First-principles data

When P at the Σ3(111)[1-10] coherent twin boundary in fcc Cu (1.51 solute atoms/nm²) is calculated with RPBE (remark: the same calculation in r2SCAN missed its lab check; the solute's site lies off the boundary plane), the segregation energy at the most stable site, relative to the most stable site in bulk Cu (negative = bound) is -0.02 eV.